Simulation summary

AgCuIn4 [I422] by MACE-MPA-0 (machine-learned potential) → wavenumber of the lowest-lying optical phonon at the Brillouin zone centre (negative if imaginary) 50.49 cm^-1
4H-carborundum by r²SCAN → wavenumber of the lowest-lying optical phonon at the Brillouin zone centre (negative if imaginary) 200.3 cm^-1